| Compound | Method | Remark | Result |
|---|---|---|---|
| GaN(000-1)–Y2In interface | r²SCAN with HSE06 band edges | this method failed its lab check | n-type Schottky barrier height -0.04 eV; p-type Schottky barrier height 3.19 eV |
| crystalline HfScN2 on amorphous HfSiO4 with 4.5 O/nm² between them | r²SCAN with HSE06 band edges | a learned potential made the glass; doubtful | p-type Schottky barrier height 4.072 eV |
| In2AsP(001)–TaNi3 interface | r2SCAN meta-GGA | - | interfacial energy σ 0.63 J m⁻² |
| Ba0.5Ca0.5SnO3/PbTiO3 on Ba0.5Ca0.5SnO3(001) | a dielectric-dependent hybrid + SOC | - | valence band offset ΔE_v (positive if lower in PbTiO3) -1.806 eV; theoretical band gap of Ba0.5Ca0.5SnO3 4.005 eV; theoretical band gap of PbTiO3 2.296 eV |
| Sr3P4(110) (Fdd2)/Ge(100) (Fd-3m) heterointerface | r²SCAN+rVV10 with HSE06 band edges | - | valence band offset ΔE_v (positive if lower in Ge) -0.88 eV; conduction band offset ΔE_c (positive if lower in Ge) -0.05 eV |
| TiSb on O-terminated diamond(111) | r²SCAN with HSE06 band edges | this method failed its lab check | n-type Schottky barrier height 3.17 eV; p-type Schottky barrier height 2.13 eV |
| diamond(001)–LaZn interface | r²SCAN with HSE06 band edges | this method failed its lab check | n-type Schottky barrier height 4.55 eV; p-type Schottky barrier height 0.74 eV |
| Ti6Ge5(011) (Ibam) with a TiSi2(111) (Fddd) overlayer | r²SCAN+rVV10 | - | separation work 3.28 J m⁻²; minimum atom–atom distance between film and substrate 2.39 Å; V_CPD 0.76 eV |